Q: What does r²SCAN give for Ti3VPt4Si4 (P-43m, No. 215)?
A: The maximum local moment m_max is 1.34 μ_B, the μ0M is 0.06 T, the absolute value of the spin polarization at EF is 100 % and the E(lowest non-FM order) − E(FM) is 51 meV per magnetic atom.

Task: estimate the r²SCAN result for TiIr4Ga3 (Im-3m) (remark: the magnetic order is undecided).
Answer: maximum local moment m_max 0.12 μ_B, μ0M 0.05 T, absolute value of the spin polarization at EF 29 % and E(lowest non-FM order) − E(FM) 1 meV per magnetic atom